Calculated properties

An O atom (bonded to 2 In and 1 Ga at 1.82 to 2.18 Å) in low-density a-InGaZnO4 (ρ = 4.75 g/cm³) (quenched, defect-free, sample ID 7) was studied in LAK on r2SCAN geometries (remark: such values missed their lab check; a learned potential made the glass), where its ¹⁷O QCC (C_Q) equals 3.94 MHz.
Within DD-PBE0 on r2SCAN geometries, a single interstitial In atom in a-Al2O3 (charge state q = +1, arithmetic mean over cells) (remark: not checked against measurements; a learned potential made the glass; a lower path may be missing) is found to have an overall barrier to travel 10 Å from the most stable position of 4.13 eV.
the reactant complex of the gas-phase oxidative addition Rh(C2H4)(acac) + SiH2Cl2 → Rh(SiH2Cl)(C2H4)(acac)Cl (singlet; acac: acetylacetonate) was studied in ωB97X-D3(BJ), where its ΔS with respect to the free reactants at 298 K and 1 bar equals -181.4 J/(mol K), its d(Rh–H) of the additional bond between the reactants equals 1.57 Å, its Mayer bond order of the additional Rh–H bond between the two reactants equals 0.65 and its total Hirshfeld charge of the reactant 1 fragment equals 0.16 e.
Within DFT (r2SCAN), Co_Si in C2SiTi3 in P63/mmc (remark: not checked against measurements) is found to have a Co impurity formation energy, referenced to bulk Co and bulk Si of 1.21 eV.
Cl at the Rh(111)/TaN(0001) coincidence interface with N-terminated WC-type TaN (solute coverage 1 atom per 1.00 nm², 16:13 coincidence cell, 13.9° rotation, TaN strained 1.5% and 1.5%) was studied in DFT (r2SCAN) (remark: not checked against measurements; an idealized interface, with no sites tried inside the TaN; the fracture surfaces are metastable; the host has moments that may be an artifact), where its E_seg^FS, solute from a bulk substitutional site in Rh to the TaN fracture surface (negative = binding) equals -6.45 eV.
BHCl on Rh(211) was studied in RPBE//rev-vdW-DF2 (remark: the same calculation in rev-vdW-DF2 missed its lab check; some starts fell apart, so it may be short-lived), where its formation energy E_f with respect to gaseous BH3, HCl and H2 equals -2.36 eV.
Within ωB97M-V/SMD//B3LYP-D4, the second intermediate in the aqueous cleavage of the Ge-O bond of Ge(OH)3-OH by F⁻ (3 further explicit waters, etchant at 1 mol/L, associative path; at this point: adduct) is found to have a WBI(Ge–O_leaving) of 0.40, an IAO charge on the central Ge atom of 1.76 e, an IAO atomic charge on the departing O atom of -0.72 e and a bond order (Wiberg) of the new Ge–F linkage of 0.49.
2H-WSe2 (monolayer, free-standing), defect: V_Se was studied in dielectric-dependent range-separated hybrid r2SCAN (remark: such values missed their lab check), where its ε(-/0) − Ev equals 1.96 eV, its Ec − ε(-/0) equals 0.61 eV and its ε(0/-1) vs. vacuum equals -3.80 eV.
The reaction Si-O + H2O → Si-OH + H-O of one molecule with one Si-O bond in methyl-terminated OSG (SiCOH) with Me/Si = 1.0 (Si22C22O33H66 cell) (site selected as typical, Si–O distance 1.63 Å, first shell of 3 O and 1 C for the attacked Si and 2 Si for the leaving O, Si–O–Si = 130°) was studied in transition-state theory on r2SCAN+rVV10 (remark: not checked against measurements; the glass is a bond-switching model; no tunnelling or back reaction), where its log10(A/s⁻¹) at 900 °C (ZPE term included in A) equals 11.6.
Within PBE0-D3(BJ)//ωB97X-D3(BJ), the prereaction complex for the ligand exchange RhF6(g) + Si2H6(g) → RhHF5(g) + SiH3SiH2F(g) (quartet electronic state) (remark: not checked against measurements) is found to have a 298 K enthalpy referenced to the isolated reactants of -212.5 kJ/mol.
wurtzite GaN with Be on 6.25% of the cation sites and compensating vacancies on 2.08% of the N sites (stress-free, one quasi-random Ga45Be3N47 cell) was studied in r2SCAN+rVV10 (remark: not checked against measurements), where its c-axis longitudinal speed of sound under open-circuit conditions equals 8.11 km s⁻¹.
Within transition-state theory on ωB97M-V//r2SCAN+rVV10, the reaction [C5H7O2]* + HfCl4 → Cl* + [C5H7O2]HfCl3 at a full inhibitor layer of acetylacetone (enol) (bound by Hacac + NH2* → C5H7O2* + NH3; 3.4 per nm²) on a-Si3N4 with 4.3 NH2/nm² and 4.3 NH/nm² (1.16 nm² periodic slab, gas held at 10 Pa) (remark: not checked against measurements; its edge-sharing tetrahedra may be unusually reactive; one patch of a glass that a learned potential made; the slab has a lower form; with estimated vibrations) is found to have a base-10 logarithm of the per-site net rate in s⁻¹ at 150 °C, assuming no competing reactions of -23.5, a base-10 logarithm of the per-site net rate in s⁻¹ at 250 °C, assuming no competing reactions of -17.5 and a base-10 logarithm of the per-site net rate in s⁻¹ at 350 °C, assuming no competing reactions of -14.9.